DFT results

GAM gives Ga replacing Si in monoclinic V$_2$Si$_2$O$_7$ in C2/m (1 of 6 replaced) a calculated widest gap near the Fermi level of 0.659 eV and a calculated gap between filled and empty levels of 0.000 eV.